DFT results

Formula & Space group & System & Theory & Result \\
\hline
Pb$_4$Sn$_3$S$_7$ (lead tin sulfide) & R3m, No. 160 & - & SevenNet-0 (machine-learned potential) & lowest optical phonon at the zone centre (negative if imaginary) -80.29 cm⁻¹ \\
TiNb$_5$C$_3$N$_3$ & P3m1, No. 156 & - & PET-OMat-S (machine-learned potential) & lowest optical phonon at the zone centre (negative if imaginary) 59.22 cm⁻¹ \\
TiBi2ScO6 & R3 & - & DFT-r2SCAN & lowest optical phonon at the zone centre (negative if imaginary) 77.10 cm⁻¹ \\
CuNa$_5$O$_2$Te & P4/mmm, No. 123 & - & MACE-MPA-0 (machine-learned potential) & lowest optical phonon at the zone centre (negative if imaginary) 88.09 cm⁻¹ \\
NbInF$_3$ (niobium indium fluoride) & Pm$\bar{3}$m, No. 221 & - & PET-MAD-S 1.6 (machine-learned potential) & lowest optical phonon at the zone centre (negative if imaginary) -50.23 cm⁻¹ \\
intermetallic HfZrFe$_4$ & P$\bar{3}$m1, No. 164 & - & DFT-PBEsol & lowest optical phonon at the zone centre (negative if imaginary) 83.08 cm⁻¹ \\
K5AgO2Te & P4/mmm & - & PET-MAD-S 1.6 (machine-learned potential) & lowest optical phonon at the zone centre (negative if imaginary) 61.09 cm⁻¹ \\
intermetallic TaRhCo$_2$ & P4/mmm, No. 123 & - & DFT-PBEsol & lowest optical phonon at the zone centre (negative if imaginary) 139.1 cm⁻¹ \\
intermetallic MnCo$_7$ & I4/mmm, No. 139 & - & PET-OMat-S (machine-learned potential) & lowest optical phonon at the zone centre (negative if imaginary) 87.91 cm⁻¹ \\
FrK2AgAu2P2 & C2/m & - & DFT-PBEsol & lowest optical phonon at the zone centre (negative if imaginary) 39.79 cm⁻¹; onset of strong absorption (10 per μm) 1.545 eV; reflectance at 589 nm 36.58 %; refractive index at 589 nm 3.563; extinction coefficient at 589 nm 1.285; refractive index at 193 nm 1.388 \\
ScMnF$_5$ (scandium manganese fluoride) & C2/c, No. 15 & - & DFT-PBEsol & lowest optical phonon at the zone centre (negative if imaginary) 14.44 cm⁻¹ \\
BaMg2Si2O7 & C2/c & +4.5% biaxial strain in the (001) plane & rigid-ion Morse (force field) & lowest optical phonon at the zone centre (negative if imaginary) 32.87 cm⁻¹ \\
Y$_3$C$_2$ (yttrium carbide) & R$\bar{3}$m, No. 166 & - & MACE-MPA-0 (machine-learned potential) & lowest optical phonon at the zone centre (negative if imaginary) 72.27 cm⁻¹ \\
Ca$_2$PbO$_3$ (calcium lead oxide) & P$\bar{3}$m1, No. 164 & - & SevenNet-0+D3(BJ) (machine-learned potential) & lowest optical phonon at the zone centre (negative if imaginary) 10.49 cm⁻¹ \\
Mn$_2$AgSnSe$_4$ (manganese silver tin selenide) & I$\bar{4}$2m, No. 121 & - & MACE-MPA-0 (machine-learned potential) & lowest optical phonon at the zone centre (negative if imaginary) 40.86 cm⁻¹ \\
Mn2Mo2Cr3Ru & Pmmm & - & MACE-MPA-0 (machine-learned potential) & lowest optical phonon at the zone centre (negative if imaginary) 81.82 cm⁻¹ \\